Formula; Space group; Method; Result
BaCuCoF₆; C2, monoclinic; r2SCAN+U; "elastic modulus c44 27.8 GPa; elastic modulus c55 31.0 GPa; elastic modulus c66 9.0 GPa; elastic modulus c15 11.5 GPa; elastic modulus c25 -15.8 GPa; elastic modulus c35 4.0 GPa"
Ca₃InGa; Cmcm, orthorhombic; DFT-r2SCAN; "elastic modulus c44 28.2 GPa; elastic modulus c55 14.2 GPa; elastic modulus c66 27.8 GPa"
CeOsSi₃; I4mm, tetragonal; DFT-r2SCAN; "elastic modulus c11 218 GPa; elastic modulus c12 53.3 GPa; elastic modulus c13 81.9 GPa; elastic modulus c33 242 GPa; elastic modulus c44 68.7 GPa; elastic modulus c66 67.3 GPa"
C₁₂H₁₁ClO; Cc, monoclinic; r2SCAN+rVV10; elastic modulus c46 1.8 GPa
C₁₃H₉NO₄; P-1, triclinic; r2SCAN+rVV10; "elastic modulus c24 0.5 GPa; elastic modulus c25 -1.3 GPa; elastic modulus c26 -1.4 GPa; elastic modulus c34 -0.7 GPa; elastic modulus c35 3.9 GPa; elastic modulus c36 4.0 GPa"
Y6GeTe3Se2; C2/m; r2SCAN+rVV10; "elastic modulus c11 126 GPa; elastic modulus c12 36.1 GPa; elastic modulus c13 52.6 GPa; elastic modulus c22 126 GPa; elastic modulus c23 52.4 GPa; elastic modulus c33 113 GPa"
La6PSe2S3; C2/m; r2SCAN+rVV10; elastic modulus c46 -13.7 GPa
C₂₆H₃₂Cd₂N₆O₁₂; P-1, triclinic; r2SCAN+rVV10; "elastic modulus c44 14.5 GPa; elastic modulus c55 5.7 GPa; elastic modulus c66 11.8 GPa; elastic modulus c14 -0.3 GPa; elastic modulus c15 -0.3 GPa; elastic modulus c16 -1.4 GPa"